4H-zinc monosulfide(10-10) (space group P63mc); DFT-r2SCAN; surface formation energy: 0.6 J/m²